Crystal  Space group  Case  Theory  Remark  Result
α-Al2O3  R-3c  interstitial N, net spin 2 μB at charge +1 and 1 μB at charge 0  r2SCAN + one-dimensional multiphonon theory with HSE06 coupling  the same atoms are lower as another defect; such values missed their lab check badly, and real capture can be far faster  direct multiphonon hole capture cross-section at 300 K, charge state 0 2.8e-16 cm²
niobium diboride (NbB2)  P6/mmm  Cl trapped at a vacancy of Nb, Cl coordination: 10 B + 2 Nb  DFT (r2SCAN)  not checked against measurements; the real crystal is probably full of vacancies, unlike this ideal one; the small cell strains the interstitial, raising its energy  ZPE-uncorrected E_bind(Cl_i–vacancy) with attraction taken as positive 5.04 eV; interstitial Cl–vacancy binding energy including zero-point energy (positive = attractive) 5.07 eV